When the aqueous cleavage of the Si-O bond of Si(OH)2-O in the ring Si(OH)2O(SiH2O)4 (a cluster model of SiO2) by HF with HCl (3 further explicit waters, etchant at 1 mol/L, its parts already together, associative path) is calculated with r²SCAN-D4/SMD//B3LYP-D4 (remark: this method missed its lab check), the ΔG(separated reactants → reactant complex) at 25 °C is 13.3 kJ mol⁻¹, the Gibbs free energy difference ΔG at 25 °C of transition state 1 (Si-F formation accompanied by H transfer) with respect to the sum of the isolated reactants is 54.7 kJ mol⁻¹, the relative free energy ΔG of the adduct IM1 at 25 °C (separated reactants taken as zero) is 39.6 kJ mol⁻¹, the Gibbs free energy of the second intermediate (adduct) relative to the separated reactants at 25 °C is 36.7 kJ mol⁻¹, the Gibbs free energy of TS3 (Si-O bond cleavage) relative to the separated reactants at 25 °C is 41.8 kJ mol⁻¹ and the ΔG_PC relative to isolated reactants (T = 25 °C) is 0.4 kJ mol⁻¹.

When the reaction SiI3OCH(CH2N(CH3)2)(CH3)* → SiI2OCH(CH2N(CH3)2)(CH3)* + I* on Ni/Si-terminated NiSi(010) (axes b < a < c) is calculated with optB88-vdW//rev-vdW-DF2 (remark: the same calculation in rev-vdW-DF2 missed its lab check; it probably has a faster way to split), the saddle-point energy with respect to the gaseous reactant is -1.69 eV.

We ran r²SCAN on an In atom (with a share of the trapped electrons; neighbours O at 2.10, 2.13, 2.21 and 2.36 Å; nearest metal In at 2.86 Å; 2.94 Å from the defect) at interstitial H (charge -1; as a hydroxyl; nearest metals In at 2.6 Å, Zn at 2.6 Å, Zn at 2.6 Å, In at 2.7 Å and In at 2.8 Å) in amorphous In-Ga-Zn oxide (In:Ga:Zn = 2:1:2) (remark: such values missed their lab check, which had only other elements; a learned potential made the glass; it may ionize in a larger cell; metals trap two of the electrons, and in HSE06 such forms are almost never as stable as charge +1) and found that its ¹¹⁵In quadrupole coupling C_Q (eQV_zz/h) is 166 MHz and its EFG tensor asymmetry is 0.27.

When a 3-atom W cluster on θ-TaN(0001), with a full layer of NH in the places of the next N is calculated with GGA-PBEsol (remark: an idealized termination; the same calculation in r2SCAN+rVV10 missed its lab check; reactions weren't searched for, so a lower one may exist), the energy of the surface-bond-breaking configuration relative to the lowest-energy intact configuration is -4.87 eV.

We ran r²SCAN on diffusion of the Si self-interstitial along the coincidence interface of tetragonal WSi2(110) with Si-terminated 3C-SiC(111) (matched at 4:9 surface cells, rotated by 0.2°, SiC strained by -1.7% and -2.5%) (remark: this method missed its lab check; an idealized interface) and found that its migration barrier in the easiest direction minus the bulk's, plus the segregation energy is -2.96 eV.

We ran r²SCAN+rVV10 on rev-vdW-DF2 geometries on an ordered monolayer of the thiol C11H22S (R-SH → RS* + H*, R = undec-10-enyl, H* on a surface anion) on bare rutile SnO2(110) (3.11 molecules per nm², 2 per cell) (remark: this kind of calculation missed its lab check; sensitive to the slab's thickness; such changes were mostly too negative) and found that its vacuum level shift ΔE_vac on coating, excluding band bending is -1.20 eV.

We ran r²SCAN+rVV10 on CH-substituted 1T-PtS2 single layer, CH on the S sublattice, free-standing (remark: such values missed their lab check) and found that its (+1/0) thermodynamic transition level above the valence band edge is -0.07 eV, its (+1/0) thermodynamic transition level below the conduction band edge is 2.13 eV, its vacuum-aligned ε(+1/0) is -6.75 eV, its (0/-1) thermodynamic transition level above the valence band edge is 0.91 eV, its (0/-1) thermodynamic transition level below the conduction band edge is 1.15 eV and its vacuum-aligned ε(0/-1) is -5.77 eV.

We ran rev-vdW-DF2 on adsorbed HBr on Sc–Si-terminated ScSi(010) (lattice constants ordered c < a < b) (remark: some starts fell apart, so it may be short-lived) and found that its shortest Br-Sc distance (adsorbate Br, surface Sc) is 3.05 angstrom and its Br–H bond length in the adsorbate is 1.50 angstrom.

We ran optB88-vdW//rev-vdW-DF2 on Si2H6(ads) → SiH3SiH2(ads) + H(ads) over O-precovered (13.4 per nm²) Ru/Si-terminated RuSi(110) of the CsCl type (slab cell with a surface area of 0.97 nm²) (remark: the same calculation in rev-vdW-DF2 missed its lab check on clean surfaces' barriers; the layer has a lower arrangement that the search missed; the saddle has no imaginary mode on a rigid slab; the surface itself rearranges; may include a further rebuilding of the surface; DFT didn't follow the whole path; it binds differently on the clean surface) and found that its ΔE_a,app (covered − clean), with gas-phase reference states is 1.72 eV.

When a substitutional Ge impurity at the Al site paired with a substitutional Hf impurity at the Al site (GeAl–HfAl) in α-alumina (space group #167) (charge -1, spin 1/2, about C3 symmetry, nucleus: O with 3 Al at 1.81 to 1.91 Å and 1 Ge at 2.01 Å, 2.01 Å from the atom with the most spin, mean of 3 alike) is calculated with HSE, the atomic p spin population ρ_p (PAW sphere) is 0.043 electrons.

When the reaction H2O* + O* → 2 OH* on Al/Rh-terminated RhAl(110) precovered with 8.9 O per nm² (slab cell with a surface area of 1.01 nm²) is calculated with rev-vdW-DF2 (remark: not checked against measurements; the surface itself rearranges; the layer rearranges into a higher form than its reference, and a lower one may exist; may include a further rebuilding of the surface), the reaction energy E_rxn, non-interacting separate adsorbates is -0.55 eV.

When SiH3SiH2 adsorbed on Ni-terminated δ-Ni2Si(100) (axes b < a < c) precovered with 22.9 Ni per nm² (1.05 nm² cell) is calculated with RPBE//rev-vdW-DF2 (remark: the same calculation in rev-vdW-DF2 missed its lab check on clean surfaces; a pose with a barely broken bond is lower; an adsorbed state may be short-lived), the formation energy referenced to gas-phase SiH4 and H2 is -1.89 eV.

We ran DD-PBE0 on HSE06 geometries on a substitutional Pd impurity at the Al site (PdAl) in aluminum nitride (AlN) (charge +2, spin 1/2, about Cs symmetry, nucleus: Al with 4 N at 1.87 to 1.96 Å, 3.21 Å from the atom with the most spin, mean of 2 alike) (remark: the isotropic part lacks core polarization) and found that its isotropic component of the aluminum-27 hyperfine interaction is 4.19 MHz and its ²⁷Al dipolar hyperfine coupling b (A_∥ = a_iso + 2b) is 0.65 MHz.

We ran rev-vdW-DF2 on HN(CH3)2* on Pt(111) (remark: this method missed its lab check) and found that its adsorbate binding energy (negative = attractive) is -1.51 eV and its reaction energy to form it from the gases CH4, NH3 and H2 is 0.39 eV.

When the reaction SiH3CH3(g) → SiH3* + CH3* (dissociative adsorption; SiH3 goes to the Sn atom and CH3 to the Ge atom) at the two atoms of one dimer (bare Ge and bare Sn) on otherwise H-saturated Ge(001)(2×1) (in-plane supercell area 2.56 nm²) is calculated with rev-vdW-DF2//r²SCAN+rVV10 (remark: not checked against measurements), the adsorption energy before reaction, E(adsorbed) − E(separated) is -0.42 eV and the reaction energy for the lowest-energy site found, from separated reactants to product is -0.93 eV.

We ran r²SCAN on a Zn atom (neighbours O at 1.90, 1.97 and 2.02 Å; H at 1.64 Å; nearest metal Zn at 2.72 Å; 1.64 Å from the defect) at an O vacancy with one H 2.3 Å away (charge -1; as H on metal; the missing O was bonded to 1 In, 1 Ga and 1 Zn; the metals nearest to the vacant site are Ga at 1.6 Å, In at 1.8 Å, Zn at 2.6 Å, Zn at 2.9 Å and Ga at 3.4 Å) in amorphous In-Ga-Zn-O (In:Ga:Zn = 2:1:1) (remark: not checked against measurements; a learned potential made the glass; metals trap two of the electrons, and in HSE06 such forms are almost never as stable as charge +1; without the cell's charged background, about 0.2 eV higher per unit of positive charge; with the core hole its sign may differ) and found that its initial-state Zn 1s core-level binding energy shift relative to the Zn average in the defect-free film is -0.21 eV and its Zn 1s binding energy shift without final-state effects, relative to the same atom in the absence of the defect is -0.10 eV.

We ran ωB97X-D3(BJ) on the gas-phase silylation TS for InF3 + SiHCl3 → In(SiCl3)F2 + HF (singlet pathway) and found that its imaginary frequency magnitude is 443 cm⁻¹, its internuclear distance R(In–Cl) of the additional bond between the two reactant fragments is 2.57 angstrom, its MBO of the extra In–Cl bond between the two reactants is 0.38 and its sum of Hirshfeld atomic charges Σq over the fragment from reactant 1 is -0.10 e.

We ran optB88-vdW on rev-vdW-DF2 geometries on an ordered monolayer of the carboxylic acid C12H24O2 (R-COOH → RCOO* + ½ H2, R = undecyl) on bare NiAl(110) (remark: this kind of calculation missed its lab check) and found that its grafting density σ with the lower energy per molecule (tested at 3.46 and 4.33) is 4.33 molecules/nm².

We ran r²SCAN on an O atom (bonded to 2 In and 1 Ga; 1.97 Å from the defect) at interstitial H (charge +1; as a hydroxyl; nearest metals In at 2.4 Å, In at 2.4 Å, Ga at 2.4 Å, Zn at 2.6 Å and Zn at 3.2 Å) in amorphous In-Ga-Zn oxide (In:Ga:Zn = 3:1:2) (remark: such values missed their lab check; a learned potential made the glass) and found that its electric quadrupole coupling constant C_Q of the O-17 nucleus is 4.50 MHz and its EFG tensor asymmetry is 0.87.

We ran DD-PBE0 on HSE06 geometries on a substitutional Si impurity at the Zr site paired with a substitutional Ti impurity at the Zr site (SiZr–TiZr) in monoclinic zirconia (space group #14) (charge -1, spin 1/2, about C1 symmetry, nucleus: O with 1 Si at 1.65 Å, 1 Ti at 2.03 Å and 1 Zr at 2.10 Å, 2.03 Å from the atom with the most spin) and found that its ¹⁷O isotropic hyperfine coupling constant is 2.60 MHz, its anisotropic ¹⁷O hyperfine coupling constant b (A∥ = a + 2b) is -1.05 MHz, its ¹⁷O quadrupolar coupling constant C_Q is 1.99 MHz and its site spin magnetisation (Voronoi-cell integration) is 0.007 electrons.

When the reaction Mo(C6H6)2* + O* → Mo(cyclo[CCHCHCHCHCH])(C6H6)* + OH* on Mo(110) precovered with 9.1 O per nm² (slab cell with a surface area of 1.75 nm²) is calculated with r²SCAN+rVV10//rev-vdW-DF2 (remark: the same calculation in rev-vdW-DF2 missed its lab check on clean surfaces' barriers; the barrier may be far too high, as the path may not begin at the reactant's lowest pose; the clean surface's cell may differ in width), the ΔE_a,app (covered − clean), with gas-phase reference states is 1.00 eV.

When cubic zirconium nitride (ZrN) (space group #225) (under [221] uniaxial tensile stress) is calculated with r²SCAN, the length of the most stretched Zr–N bond at 0% tensile strain is 2.293 angstrom, the length of the most stretched Zr–N bond at 1% tensile strain is 2.299 angstrom, the length of the most stretched Zr–N bond at 2.5% tensile strain is 2.307 angstrom, the length of the most stretched Zr–N bond at 5% tensile strain is 2.324 angstrom, the length of the most stretched Zr–N bond at 7.5% tensile strain is 2.343 angstrom and the length of the most stretched Zr–N bond at 10% tensile strain is 2.365 angstrom.

When the first transition state in the aqueous cleavage of the Ge-N bond of GeF3-NHGe(OH)3 (a cluster model of the oxidised surface of a nitride of Ge) by acid hydrolysis with H3O⁺ (3 further explicit waters, etchant at 1 mol/L, associative path; at this point: Ge-O forms) is calculated with ωB97M-V/SMD//B3LYP-D4, the Ge-N Wiberg bond order (bond to the leaving group) is 0.92, the charge of the central Ge in Knizia's intrinsic atomic orbital scheme is 1.93 e and the leaving N atom charge (IAO) is -1.08 e.

When a substitutional Ta impurity at the Hf site paired with H at an interstitial site (Ta_{Hf}–H_{i}) in monoclinic hafnium oxide (μ_tot(q = +2) = 0 μB, μ_tot(q = +1) = 1 μB, q = +1 in a metastable atomic configuration) is calculated with HSE (remark: one charge is never the lowest (negative U); the pair isn't bound at some charges; such barriers missed their lab check, and real ones can be far lower), the Marcus barrier for electron capture in charge state +2 is 0.06 eV.